Simulation summary

DFT-PBEsol predicts that CdCu$_2$GeS$_2$Se$_2$ (Fmm2, No. 42) has a ΔH$_f$ of -0.38 eV atom⁻¹.
DFT-HSE06 gives InZr$_4$N$_2$S (P$\bar{6}$m2, No. 187) a calculated band-gap energy of 0.00 eV.